## pseudomorphic V film on the bare Ta-terminated θ-TaN(0001) surface
rev-vdW-DF2 results
remark: the same calculation in r2SCAN+rVV10 missed its lab check on wetting; the program warned about an electronic state; a layer relaxed to another structure in this method
adsorption energy per atom of the first monolayer, free-atom reference (positive = exothermic): 5.36 eV

## calcium disilicide (R-3m), calcium monovacancy
DFT (PBEsol) results
remark: the same calculation in r2SCAN missed its lab check on diffusion in compounds; a lower path may exist
migration energy E_m (∥ c): 5.21 eV
Q∥c (formation plus migration), stoichiometric crystal at 300 °C: 6.24 eV

## HfZrO4 (P-1), In on Hf's site, an ordered alloy
HSE06 hybrid DFT results
shortest In–O bond length, q = +2: 2.07 Å
In displacement from the ideal lattice site, charge state +2: 0.29 Å
shortest In–O bond length, q = +1: 2.08 Å
In displacement from the ideal lattice site, charge state +1: 0.22 Å
shortest In–O bond length, q = -1: 2.10 Å
In displacement from the ideal lattice site, charge state -1: 0.05 Å

## amorphous In-Ga-Zn oxide (In:Ga:Zn = 3:1:1), O atom (bonded to 1 In, 2 Ga and 1 Zn; to 2 Ga and 1 Zn without the defect; 3.06 Å from the defect) at an O vacancy (charge 0; the missing O was bonded to 2 In and 1 Ga; nearest metals Ga at 1.6 Å, In at 1.9 Å, In at 2.6 Å, In at 3.5 Å and In at 3.7 Å)
r2SCAN meta-GGA results
remark: not checked against measurements; a learned potential made the glass; it may ionize in a larger cell; with the core hole its sign may differ
O 1s binding energy shift without final-state effects, relative to the O average in the defect-free film: 0.53 eV
defect-induced initial-state shift in the O 1s binding energy of the same atom: -0.22 eV